Calculated properties

At the DFT-r2SCAN level, a Ga atom (bonded to 5 O at 1.81 to 2.08 Å) in amorphous Ga-Zn-O with Ga:Zn = 2:1 (melt-quench model no. 4, without defects) (remark: such values missed their lab check; a learned potential made the glass) shows a quadrupole coupling C_Q of ⁷¹Ga of -19.4 MHz and a field-gradient asymmetry η of 0.77.

According to DFT-r2SCAN, a Ga atom (bonded to 4 O; 3.77 Å from the defect) at an O vacancy with one H 3.9 Å away (charge -1; as H on metal; the missing O was bonded to 2 Ga and 2 Zn; the metals nearest to the vacant site are Ga at 1.4 Å, Ga at 1.7 Å, Ga at 2.1 Å, Ga at 3.0 Å and Ga at 3.6 Å) in amorphous Ga-Zn-O with Ga:Zn = 5:1 (remark: such values missed their lab check; a learned potential made the glass; metals trap two of the electrons) has a quadrupole coupling C_Q of ⁷¹Ga of 14.6 MHz and a field-gradient asymmetry η of 0.38.